Calculated properties

compound  functional  density of states N(E) averaged over approximately EF ± 0.2 eV [states/eV per atom]
Ta2GaC MAX phase  GGA-PBE  0.396